## PdAlCrO6 (P42nm)
r2SCAN results
average QTAIM charge of Pd: 1.61 e
average QTAIM charge of Al: 2.60 e
average QTAIM charge of Cr: 2.20 e
average QTAIM charge of O: -1.07 e

## Ni<sub>5</sub>SiSb (P4/mmm)
r2SCAN results
zz component of the Si electric-field-gradient tensor in its principal axis system: 0.88 ×10²¹ V/m²
silicon electric field gradient (EFG) asymmetry parameter: 0.00
zz component of the Sb electric-field-gradient tensor in its principal axis system: -0.05 ×10²¹ V/m²
antimony electric field gradient (EFG) asymmetry parameter: 0.00
size of the Sb NMR quadrupolar coupling C<sub>Q</sub>: 0.636 MHz
frequency of the uppermost Sb NQR line: 0.191 MHz

## LaBi3Mn8O20 (Pm)
r2SCAN+U results
electron effective mass for density of states calculations: 3.7 m_0
effective density of states at the conduction band edge at 300 K: 1.8e+20 cm^-3
spacing of the two lowest conduction bands in the spin channel of the CBM: 0.10 eV
m<sub>h</sub>: 12 m_0
hole DOS mass m<sub>dh</sub>: 5.8 m_0
N<sub>v</sub> at 300 K: 3.5e+20 cm^-3

## SrRuTaO<sub>6</sub> (P312)
HSE06 results
calculated VBM–CBM gap: 2.87 eV

## V<sub>7</sub>Sb<sub>3</sub>O<sub>24</sub> (P1)
r2SCAN+U results
N<sub>v</sub> at 300 K: 9.6e+20 cm^-3
energy separation to the next valence band of the same spin: 0.01 eV
splitting between the highest spin-up and highest spin-down valence states: 1.77 eV

## C10H10Cd2N4O10 (P21/c)
r2SCAN+rVV10 results
single-crystal elastic constant C11: 67.8 GPa
single-crystal elastic constant C12: 18.9 GPa
single-crystal elastic constant C13: 37.2 GPa
single-crystal elastic constant C22: 31.1 GPa
single-crystal elastic constant C23: 18.2 GPa
single-crystal elastic constant C33: 71.8 GPa

## WMo7 (R-3m)
r2SCAN results
unscreened free-electron (Drude) plasma energy: 7.68 eV
lowest bulk plasmon energy: 11.08 eV
opaque-surface solar absorptance α<sub>sol</sub>: 34 %
visible light transmittance of a 10 nm film: 14 %
spectral extent of optical hyperbolicity: 0.00 eV
mean interband ε″ (800–2500 nm): 19

## LiSr<sub>3</sub>Os<sub>2</sub>O<sub>9</sub> (P-3m1)
r2SCAN results
density of states at the Fermi level with spin-orbit coupling: 0.30 per eV per atom

## BeTe (P4<sub>2</sub>/mnm)
r2SCAN results
formation enthalpy: -0.40 eV per atom

## CsNa2MnO4 (I-42m)
r2SCAN+U results
avg. spin mag. moment per Mn (own + induced): 2 Bohr magnetons

## Dy<sub>8</sub>Rh<sub>5</sub>C<sub>12</sub> (C2/m)
r2SCAN results
single-crystal elastic constant C46: 8.9 GPa

## RaTa<sub>6</sub>O<sub>16</sub> (Amm2)
HSE06 results
calculated min. direct gap: 4.41 eV
bandgap calculated with spin–orbit coupling (SOC): 3.65 eV
calculated direct band gap with SOC: 4.39 eV